RbKC2 (space group Pmm2) | HSEsol | calculated VBM–CBM gap: 4.54 eV
Nb4W2PtCu (space group No. 166) | SevenNet-0 (machine-learned potential) | polycrystalline shear modulus in the Voigt-Reuss-Hill approximation: 15.54 GPa | Young's modulus (Voigt–Reuss–Hill average): 45.47 GPa | C11: 243.6 GPa | C12: 187.7 GPa | C13: 178.9 GPa | C33: 258.1 GPa
Sc2BiSe (space group No. 160) | MS1 | atomic volume: 23.8 Å3/atom
Fe10CoPd (space group C2/m) | PBEsol | density of states N(E) averaged over approximately EF ± 0.4 eV: 0.854 states/eV per atom | electron spin polarization in an energy window around EF: -7.22 % | maximum spin magnetic moment on a single atom: 2.714 μ_B
silicon diselenide (SiSe2) (space group No. 164) | rev-vdW-DF2 | calculated VBM–CBM gap: 0.34 eV [observed: SiSe2 (phase not stated): band gap 2.4 eV]
rock-salt yttrium nitride | r²SCAN | calculated VBM–CBM gap: 0.60 eV [observed: band gap 1.5 eV]
Pb5Se7 (space group No. 12) | PBEsol | mass per unit volume: 7.886 g cm⁻³ | ⟨dNN⟩: 2.873 Å | b: 4.113 Å | mean distance between the Pb site and its first-shell neighbors: 3.005 Å
Pb4Cd2TeSSe4 (space group No. 5), (100) plane strained biaxially by +0.8% | HSE06 | calculated min. direct gap: 1.203 eV
MgPbSSe (space group No. 187), (0001) plane strained biaxially by +0.8% | HSE06@PBE | calculated VBM–CBM gap: 1.21 eV
rhombohedral Bi2Se3 (space group R-3m), -1% uniaxial strain along [11-20] | GFN1-xTB (tight binding) | energy relative to the unstrained structure: 0.422 meV/atom | uniaxial stress (+ tensile, − compressive): -0.527 GPa
ThRhP (space group No. 216) | MACE-MPA-0 (machine-learned potential) | lowest ω_opt(Γ) (< 0 if imaginary): 66.80 cm-1
MgIn2 (space group No. 139) | PBEsol | density of states N(E) averaged over approximately EF ± 0.2 eV: 0.445 states/eV per atom | mean carrier speed at the Fermi energy: 11.03 10⁵ m/s